{"compound": "hafnium nickel arsenide Hf3Ni4As4", "space_group": "Pm", "method": "r2SCAN+rVV10", "atomic volume [A^3/atom]": 16}
{"compound": "rubidium thallium hafnium selenide RbTlHfSe3", "space_group": "P21/m", "method": "r2SCAN+rVV10", "atomic volume [A^3/atom]": 29}
{"compound": "Sr2AuBi intermetallic", "space_group": "Fm-3m", "method": "r2SCAN+rVV10", "atomic volume [A^3/atom]": 31}
{"compound": "MgGa36N36", "space_group": "P3m1", "system": "no spin", "method": "r2SCAN", "atomic volume [A^3/atom]": 12}